Computed values

Compound	Space group	Case	Theory	Remark	Energy above the r2SCAN ground-state configuration (Cl coordinated by 6 Ni, ZPE not included) [eV]
trinickel aluminide	Pm-3m	point defect Cl_i, another low site, Cl next to 6 Ni, host Ni displaced off the lattice sites, 1.21 Å from the nearest ideal Ni site	PBEsol on rescaled r²SCAN geometries	not checked against measurements; run without spin, though r2SCAN would give the crystal moments; the small cell strains the interstitial, raising its energy	0.01